{"compound": "Sn3Te4", "space_group": "R-3m", "method": "Boltzmann equation in r2SCAN+rVV10", "mean ratio of phonon line width to phonon frequency at room temperature (DFT-BTE, r2SCAN) [%]": 1.95}
{"compound": "Ag2Ba2HfSe5", "space_group": "C2/m", "method": "Boltzmann equation in r2SCAN+rVV10", "mean ratio of phonon line width to phonon frequency at room temperature (DFT-BTE, r2SCAN) [%]": 9.42}
{"compound": "SrAg2GeS4", "space_group": "I222", "method": "Boltzmann equation in r2SCAN", "mean ratio of phonon line width to phonon frequency at room temperature (DFT-BTE, r2SCAN) [%]": 9.40}
{"compound": "BrO3Rb", "space_group": "R3m", "method": "Boltzmann equation in r2SCAN", "mean ratio of phonon line width to phonon frequency at room temperature (DFT-BTE, r2SCAN) [%]": 9.70}
{"compound": "BS3Tl3", "space_group": "P21/m", "method": "Boltzmann equation in r2SCAN", "mean ratio of phonon line width to phonon frequency at room temperature (DFT-BTE, r2SCAN) [%]": 17.43}
{"compound": "SiTeY2", "space_group": "R-3m", "system": "temperature: 300, grain: 1", "method": "Boltzmann equation in r2SCAN+rVV10", "mean ratio of phonon line width to phonon frequency at room temperature (DFT-BTE, r2SCAN) [%]": 0.46, "fraction of the phonon thermal conductivity carried by interband tunneling at room temperature (r2SCAN BTE) [%]": 0.37}
{"compound": "Y2CuSe", "space_group": "R-3m", "system": "temperature: 300", "method": "Boltzmann equation in r2SCAN+rVV10", "mean ratio of phonon line width to phonon frequency at room temperature (DFT-BTE, r2SCAN) [%]": 1.96, "fraction of the phonon thermal conductivity carried by interband tunneling at room temperature (r2SCAN BTE) [%]": 3.72}
{"compound": "pyrochlore O7Ti2Y2", "method": "Boltzmann equation in r2SCAN", "mean ratio of phonon line width to phonon frequency at room temperature (DFT-BTE, r2SCAN) [%]": 17.77}
{"compound": "HfLiNO", "space_group": "P4/mmm", "method": "Boltzmann equation in r2SCAN", "mean ratio of phonon line width to phonon frequency at room temperature (DFT-BTE, r2SCAN) [%]": 8.41}
{"compound": "MoN4Sc3", "space_group": "I-43m", "system": "temperature: 300", "method": "Boltzmann equation in r2SCAN", "mean ratio of phonon line width to phonon frequency at room temperature (DFT-BTE, r2SCAN) [%]": 0.70}
{"compound": "ordered In0.875Ga0.125Sb", "space_group": "F-43m", "method": "Boltzmann equation in r2SCAN+rVV10", "mean ratio of phonon line width to phonon frequency at room temperature (DFT-BTE, r2SCAN) [%]": 0.95}
{"compound": "C2Cs2O6Sr", "space_group": "R-3m", "method": "Boltzmann equation in r2SCAN", "mean ratio of phonon line width to phonon frequency at room temperature (DFT-BTE, r2SCAN) [%]": 14.80}
{"compound": "Ca3FeO6Rh", "space_group": "R-3c", "system": "temperature: 300", "method": "Boltzmann equation in r2SCAN", "mean ratio of phonon line width to phonon frequency at room temperature (DFT-BTE, r2SCAN) [%]": 3.30, "fraction of the phonon thermal conductivity carried by interband tunneling at room temperature (r2SCAN BTE) [%]": 19.80}
{"compound": "Ag2CdGeSe2Te2", "space_group": "C2", "method": "Boltzmann equation in r2SCAN+rVV10", "mean ratio of phonon line width to phonon frequency at room temperature (DFT-BTE, r2SCAN) [%]": 8.89}
{"compound": "CuMgO4V", "space_group": "Cmcm", "method": "Boltzmann equation in r2SCAN", "mean ratio of phonon line width to phonon frequency at room temperature (DFT-BTE, r2SCAN) [%]": 13.05}
{"compound": "F6Li2MnZn", "space_group": "R-3", "method": "Boltzmann equation in r2SCAN", "mean ratio of phonon line width to phonon frequency at room temperature (DFT-BTE, r2SCAN) [%]": 8.11}